Computed values

compound	system	functional	remark	VBM depth below vacuum [eV]
Bi2Se2Te	sheet, two layers, turned 180°, Se over Bi	DFT (LDA)	-	5.73
SnS2	two-dimensional crystal, bilayer, 180° twist, S on top of S	DFT (LDA)	-	6.89
MoSe2	two-dimensional crystal, bilayer, 180° twist, Se on top of Mo	PBE+D3(BJ)	-	5.04
WSeTe	two-dimensional crystal	DFT (r2SCAN)	doubtful	4.71
ordered GaSe0.5S0.5	two-dimensional crystal, bilayer, 180° twist, S on top of Se	PBE+D3(BJ)	doubtful	5.52
BiSbSeTe2	two-dimensional crystal, bilayer, 180° twist, Te on top of Se	PBE+D3(BJ)	doubtful	4.82
InSe	two-dimensional crystal, bilayer, 180° twist, Se on top of In	DFT (r2SCAN)	-	5.94
WTe2	two-dimensional crystal, bilayer, 0° twist, Te at the hollow site	DFT (PBE)	doubtful	4.61
InTe	sheet, two layers, parallel, Te over a hollow	optB86b-vdW	doubtful	5.15
WSSe	two-dimensional crystal, bilayer, 0° twist, Se at the hollow site	hybrid DFT (HSE06)	doubtful	5.99
GaS	two-dimensional crystal, bilayer, 180° twist, S on top of Ga	PBE+D3(BJ)	-	6.00
MoS2	two-dimensional crystal	LAK	-	6.17
Zn2PBr	two-dimensional crystal, bilayer, 0° twist, Br atop Zn	revPBE+D3(BJ)	doubtful	3.96
ordered In0.5Ga0.5Se	two-dimensional crystal, bilayer, 0° twist, Se atop In	PBE+D3(BJ)	doubtful	5.74
InGaS2	sheet, two layers, parallel, S over S	DFT (r2SCAN)	doubtful	6.71
BiSbSe2Te	two-dimensional crystal, bilayer, 0° twist, Se atop Se	PBE+D3(BJ)	-	5.42
Bi2SeTe2	two-dimensional crystal	hybrid DFT (HSE06)	-	5.78
MgCl2	two-dimensional crystal, bilayer, parallel stacking, Cl above subsurface Cl	r²SCAN+D4	-	8.58
SbGaSe2S	two-dimensional crystal, bilayer, 180° twist, Se on top of S	HSEsol	doubtful	5.61
ScSbSeTe2	sheet, two layers, turned 180°, Se over a deeper Te	r²SCAN+rVV10	doubtful	5.99
Sb2Se3	two-dimensional crystal, bilayer, parallel stacking, Se above subsurface Se	optB88-vdW	-	5.54
InS	two-dimensional crystal	PBE+D3(BJ)	-	6.42
GaTe	two-dimensional crystal, bilayer, 180° twist, Te on top of Ga	PBE+D3	-	4.93
BiAsSe2Te	two-dimensional crystal, bilayer, 180° twist, Te on top of Se	HSEsol	doubtful	6.10